amorphous Al2O3 with 7.2 OH per nm², tetrakis(dimethylamido)hafnium adsorbed on a full inhibitor layer of acetylacetone (enol) (bound by Hacac + OH* → C5H7O2* + H2O; 3.6 per nm²), less one molecule per cell,, 1.11 nm² cell; transition-state theory on r2SCAN+rVV10 (remark: not checked against measurements; one patch of a glass that a learned potential made; the slab has a lower form; with estimated vibrations); Arrhenius parameter Ea of molecular desorption at 250 °C: 0.69 eV; log10(A_des / s⁻¹) for molecular desorption at 250 °C: 19.1; 150 °C rate constant for desorption as the intact molecule, as log10(k/s⁻¹): 10.9; 250 °C rate constant for desorption as the intact molecule, as log10(k/s⁻¹): 12.4
cubic Cu (space group Fm-3m), atomic hydrogen adsorbed on the (111) surface, hydrogen coverage of one atom per 7.6 Å of step, on unreconstructed vicinal (332) with terraces of width 11.7 Å and close-packed B steps exposing triangular microfacets; RPBE on rescaled PBEsol geometries (remark: not checked against measurements; sensitive to the k-mesh); energy gain on moving from the preferred terrace site to the preferred step site (positive if more stable at the step): 0.07 eV; ΔE_step per unit step length (H, terrace → step): -9 meV/Å; base-10 logarithm of the occupation of the most favourable step site relative to the most favourable terrace site (dilute Boltzmann approximation, 25 °C): 1.1; base-10 logarithm of the occupation of the most favourable step site relative to the most favourable terrace site (dilute Boltzmann approximation, 200 °C): 0.7; base-10 logarithm of the occupation of the most favourable step site relative to the most favourable terrace site (dilute Boltzmann approximation, 400 °C): 0.5
the reaction RuH(PF2)(PF3)2* → RuH(PF2)(PF3)* + PF3* on Ru(0001); rev-vdW-DF2 (remark: this method puts whole depositions too far uphill); ΔE of reaction with adsorbates at infinite separation: -0.03 eV
reaction Ir(cod)* + O* → Ir(cyclo[CCH2CH2CHCHCH2CH2CH])* + OH* on Ir(111), cod: 1,5-cyclooctadiene; rev-vdW-DF2; transition-state C–H bond length for the bond being broken: 1.53 Å; H-O bond length in the transition state (forming bond): 1.09 Å; imaginary frequency of the transition state (magnitude, rigid slab): 477 cm^-1; net Bader charge of the adsorbate at the transition state: -0.13 e; ZPE(TS) − ZPE(reactant state): -0.16 eV
(111)-oriented CoSi2 with a bare surface ending in the atomic planes Si, Co, Si, surface Co atom (bonded to 7 Si, and to Al of the adsorbate; 0.6 Å below the adsorbate-free surface's top heavy atom; one of 3 alike) beside reacted AlMe3 (split into CH3Al (on Co and Si) and 2 × CH3 (on Si)), areal coverage of 0.91 per square nanometer; r2SCAN+rVV10 (remark: other products may be lower); minimum Co–Si bond length: 2.26 Å; longest Co–Si bond: 2.36 Å; Co–Al bond length to the adsorbate: 2.73 Å
gas-phase dissociative electron attachment e⁻ + InMe(SMe) → InMe + SMe⁻; r2SCAN-D4//ωB97X-D3(BJ) (remark: not checked against measurements); thermochemical threshold at 0 K: -0.01 eV
non-crystalline InGaZnO4, O atom (neighbours Ga at 1.86 Å (which has 4 O), Ga at 1.88 Å (4 O), In at 2.20 Å (5 O); 2.41 Å from the defect) at an O vacancy (charge +2; the missing O was bonded to 2 Ga and 1 Zn; nearest metals Ga at 1.6 Å, Zn at 1.9 Å, Zn at 2.5 Å, Ga at 2.8 Å and Zn at 3.1 Å); r2SCAN with a full core hole (remark: such values missed their lab check; a learned potential made the glass; includes a lasting rearrangement of the glass); O K-edge XAS onset shift vs. the same atom in the defect-free structure: 1.02 eV; O K-edge XAS spectral centroid relative to that of the same atom in the absence of the defect: 0.31 eV
dimerized Si(100)-(2×1) with one terminal Si-F bond per dimer atom, etch step (*Si)2(*SiF)CF + HF(g) → (*Si)(*SiF)CHF + *SiF (HF breaking the C-Si back bond; C in place of the reacting Si atom), in-plane cell area of 1.18 nm²; transition-state theory on r2SCAN+rVV10 (remark: this method missed its lab check on barriers); log10 of the reaction rate per free site in s⁻¹ from the gas phase at 1 Torr and 25 °C: -18.6; log10 of the reaction rate per free site in s⁻¹ from the gas phase at 1 Torr and 250 °C: -9.4; log10 of the reaction rate per free site in s⁻¹ from the gas phase at 1 Torr and 600 °C: -4.3; log10 k (k in s⁻¹, reaction from the adsorbed state, 25 °C): -15.6; log10 k (k in s⁻¹, reaction from the adsorbed state, 250 °C): -3.5; log10 k (k in s⁻¹, reaction from the adsorbed state, 600 °C): 2.9
the gas-phase ion-pair formation e⁻ + TeMe(SH) → TeMe⁺ + SH⁻ + e⁻; r2SCAN-D4//ωB97X-D3(BJ) (remark: not checked against measurements); thermochemical threshold at 0 K: 8.28 eV
C (space group Fd-3m), Be on C's site next to interstitial H, charge -1, Cs symmetry, local vibrational mode: the 3rd highest of 3; r2SCAN; Δω_harm (H→D at the defect): -11.8 cm^-1; ν(H)/ν(D) (harmonic, H → D at the defect): 1.008
Er-substituted Pbca ZrO2 (antipolar orthorhombic), Er/(all cations) = 18.8%, compensating O vacancy site fraction = 4.69%, stress-free, Zr26Er6O61 SQS supercell, one configuration; r2SCAN+rVV10 (remark: the antipolar phase is strongly distorted; a more distorted form of the stress-free antipolar phase is lower); mean Bader net atomic charge on erbium: 2.21 e; mean Bader net atomic charge on zirconium: 2.68 e; mean Bader net atomic charge on oxygen: -1.36 e
PSG with a 1:8 P:Si atomic ratio (modeled as Si32P4O74), one HCl molecule, diffusion bottleneck of a single cell, in an Si9P1O10 ring, centered 2.23 Å from the closest atom of the guest-free glass, closest contact d(H–O) = 2.14 Å; r2SCAN+rVV10 (remark: not checked against measurements; the glass is a bond-switching model; for the intact gas, which may also react with the glass); permeation activation energy EP (maximum along the most favorable pathway through the glass, measured from the free gas): 0.96 eV; bottleneck energy of the easiest diffusion path through the glass, relative to the most stable site: 1.35 eV; ZPE correction to the permeation barrier: 0.08 eV
Co(tmeda)(CH3)Cl adsorbed on Al/Co-terminated CoAl(110), tmeda: tetramethylethylenediamine; rev-vdW-DF2 (remark: some starts fell apart, so it may be short-lived); d(Cl_ads–Al_surf), shortest: 2.72 Å; Co–C bond length in the adsorbate: 1.93 Å; d_max(C-H) within the adsorbate: 1.26 Å; Co–N bond length in the adsorbate: 2.18 Å; d_max(C-N) within the adsorbate: 1.49 Å; d(C–C) in the adsorbate: 1.52 Å
w-GaN:Sc with Sc at 16.7% of cation sites, (0001) film, -2% biaxial strain, Ga40Sc8N48 SQS cell, homogeneous polarization switching via the h-BN-like structure; LDA (remark: the same calculation in r2SCAN+rVV10 missed its lab check; real films switch at far lower fields); intrinsic coercive field from the maximum slope of the switching path, forward: 44.0 MV/cm; backward intrinsic coercive field (maximum-slope estimate from the switching path): 44.9 MV/cm
Si0.5Ge0.5(001)-(2×1) at the Si in-plane lattice parameter (ε = −2.0%), otherwise clean, reaction SiH2* → SiH* + H* (decomposition of an adsorbed fragment; the group's H moves to a surface Ge atom that is bonded to its site) bridging neighbouring atoms of two dimers in one row (Si and Si), surface supercell of 2.36 nm²; transition-state theory on RPBE//r2SCAN+rVV10 (remark: r2SCAN+rVV10 missed its lab check on barriers; one random arrangement of the alloy; the reference surface relaxed to a lower form); lg(k/s⁻¹) at 400 °C: 4.8; lg(k/s⁻¹) at 600 °C: 6.7; lg(k/s⁻¹) at 800 °C: 7.9; lg(k/s⁻¹) at 1000 °C: 8.7
non-crystalline In–Ga–Zn oxide with [In]:[Ga]:[Zn] = 2:1:1, O atom (bonded to 2 In and 1 Ga; 3.32 Å from the defect) at an O vacancy (charge 0; the missing O was bonded to 2 In and 2 Zn; nearest metals Zn at 1.6 Å, Zn at 1.9 Å, In at 2.1 Å, In at 2.5 Å and Ga at 3.4 Å); r2SCAN (remark: such values missed their lab check; a learned potential made the glass); ¹⁷O quadrupolar coupling constant C_Q: 5.04 MHz; quadrupole asymmetry parameter η: 0.13
dehydrated amorphous SiO2 with strained, exposed Si sites and 1.4 free OH/nm², C atom (bonded to 3 H and C; one of 2 alike) of intact adsorbed AlMe2(OiPr), areal coverage of 0.69 per square nanometer; HSE06 ΔSCF on r2SCAN+rVV10 geometries (remark: its lab check passed, but had no case like this; one small patch, and a learned potential made the glass; the surface is metastable, as it has a lower form; at best metastable, as a reacted form is lower); C 1s XPS peak position on a binding-energy scale zeroed at the adsorbate-free surface's vacuum level and calibrated with one measured line: 290.92 eV
ZrB2 (space group P6/mmm), W on Zr's site; RPBE on r2SCAN geometries (remark: not checked against measurements; may not be converged with the cell's size); solution energy of W relative to bulk W and bulk Zr: 2.64 eV
dissociation of C3H4N2 into H⁺ and C3H3N2⁻ in aqueous solution, ligand, in any protonation state: pyrazole; r2SCAN-D4/SMD//B3LYP-D4 with no outer waters and a literature proton hydration energy (remark: the same calculation in ωB97M-V/SMD missed its lab check; the method's mean absolute error on like measurements is 3.4 log units); ionisation constant pKa at 25 °C: 20.2
wurtzite-type AlN with calcium substituted on 16.7% and hafnium on 16.7% of the cation sites, film orientation (0001), +1% biaxial strain, Al32Ca8Hf8N48 simulation cell, one quasi-random structure; PBEsol (remark: the same calculation in r2SCAN+rVV10 missed its lab check); thickness-extensional coupling factor squared, k_t²: 16.5 %
water-induced Ge–Si bond scission in aqueous GeH2(OH)-SiH3 (a molecular model of SiGe), neat H₂O, direct path not via an adduct, 3 added explicit H₂O; r2SCAN-D4/SMD//B3LYP-D4 (remark: this method missed its lab check; ωB97M-V's barriers for Ge and SiGe are far above those from measured etch rates); Gibbs free energy barrier at 25 °C (largest rise from the reactants or any preceding minimum): 160.2 kJ mol⁻¹; decadic logarithm of the Eyring–Polanyi rate per bond in s⁻¹ at 25 °C in neat water: -15.3
hydroxylated m-ZrO2(-111) surface (4.5 bridging OH/nm²), reaction SiMe2(NMe2)2 → SiMe2(NMe2)* + NMe2* (SiMe2(NMe2)2 = bis(dimethylamino)dimethylsilane), surface cell area 1.33 nm², p = 10 Pa; transition-state theory on ωB97M-V//r2SCAN+rVV10 (remark: r2SCAN+rVV10 missed its lab check on sticking probabilities; a lower path may exist; includes a rearrangement of the surface; with estimated vibrations); log10 k_fwd (k_fwd in s⁻¹, adsorbed reactant) at 250 °C: -3.7
Al-doped tetragonal (P42/nmc) ZrO2 with Al on 6.25% of cation sites and compensating vacancies on 1.56% of O sites, on a (111) polar-phase template at +2% epitaxial strain, in its own energetically favored orientation, one Zr30Al2O63 quasirandom configuration; r2SCAN+rVV10 (remark: the tetragonal cell is distorted, and is tetragonal only on average); calculated density: 5.808 g/cm3; effective polar optical phonon frequency: 224 cm^-1
rutile TiO2 with 1 Sn for Ti in 8 formula units, (101) film clamped to the lattice of SnO2, space group P1, the ideal rutile cell's axes, single domain at 0 K and fixed strain; r2SCAN+rVV10 with PBEsol's Born charges and ε∞ (remark: this method missed its lab check; for one orientation of the dopants; the cell is polar, so this may be a frozen ferroelectric's response; undoped rutile TiO2 comes out much too soft); directionally averaged static relative permittivity εr: 103; static dielectric constant εs normal to the film plane: 116; static κ along the a axis: 90.2; static dielectric constant along b: 85.7; static k value in the c direction: 133
hydrogenated a-SiCN containing 21 atom % H (Si46N32C26H28 supercell), one H2O molecule, lowest-energy site in one cell, centered 2.14 Å from the nearest atom of the pristine glass, shortest contact H–N 2.00 Å; rev-vdW-DF2 on r2SCAN+rVV10 geometries (remark: not checked against measurements; the glass is a bond-switching model; for the intact gas, which may also react with the glass); solution energy E_sol (gas-phase reference, negative = bound): -0.72 eV
reaction PhEt* + O* → cyclo[C(CHCH3)CHCHCHCHCH]* + OH* on Mo(111), PhEt: ethylbenzene; rev-vdW-DF2; transition-state C–H bond length for the bond being broken: 1.50 Å; H-O bond length in the transition state (forming bond): 1.29 Å; imaginary frequency of the transition state (magnitude, rigid slab): 1502 cm^-1; net Bader charge of the adsorbate at the transition state: -2.05 e; ZPE(TS) − ZPE(reactant state): -0.14 eV
Hf(MeCp)2Me(OMe) adsorbed on hydroxylated anatase TiO2(001), with 4.7 terminal OH per nm², coverage 0.39 per nm², intact; RPBE-D3//r2SCAN+rVV10 (remark: not checked against measurements; the real surface's reconstruction is left out); Ead (negative values indicate attraction to the surface): -1.28 eV
formation of SiH* and hfac* from SiHOC(CF3)(CHC(CF3)(O))* on the (211) facet of Rh, hfac: hexafluoroacetylacetonate; rev-vdW-DF2 (remark: this method missed its lab check; a lower path, on which other bonds change too, may exist; the saddle is mainly another motion than the bond's breaking); activation energy from the adsorbed reactant: 0.94 eV
9R Li (space group R-3m); HSE06 (remark: not checked against measurements); specific Sharvin conductance, (0001) plane: 0.788 ×10¹⁵ S/m²; specific Sharvin conductance, (10-10) plane: 0.756 ×10¹⁵ S/m²; specific Sharvin conductance, (11-20) plane: 0.778 ×10¹⁵ S/m²; specific Sharvin conductance, (10-11) plane: 0.756 ×10¹⁵ S/m²; orientation-averaged ballistic conductance per unit area: 0.763 ×10¹⁵ S/m²
monoclinic HfO2 (space group P21/c), N on O's site, on the O site with 4 Hf neighbours at a mean 2.20 Å, net spin 1 μB at charge 0 and 0 μB at charge -1, in a metastable form at charge 0; HISS (remark: one charge is never the lowest (negative U); the host also self-traps holes; such barriers missed their lab check, and real ones can be far lower); ΔEb for hole capture, q = -1 (classical, from potential energy curves along the configuration coordinate): 0.18 eV; nonradiative hole capture barrier in the Marcus approximation, charge state -1 before capture: 0.10 eV
isolated Cu adatom on W(110) whose top layer contains Ru at a fraction of 1/4; r2SCAN+rVV10 (remark: not checked against measurements; the added element's arrangement is assumed); activation energy for adatom hopping along the easiest direction: 0.370 eV
the reaction SiCl2* → SiCl* + Cl* on Si-terminated hexagonal MoSi2(10-11); harmonic transition-state theory on rev-vdW-DF2 (remark: this method missed its lab check on barriers; the saddle has no imaginary mode on a rigid slab; the surface itself rearranges); lg(k_fwd/s⁻¹) at 200 °C: 10.0; lg(k_fwd/s⁻¹) at 300 °C: 10.4; lg(k_fwd/s⁻¹) at 400 °C: 10.6; log10 of the reverse rate coefficient in s⁻¹ per surface site at 300 °C, for unit coverages of the reacting species: 6.5; log10 of the probability of reaction per surface impingement from the gas at 300 °C: 0.0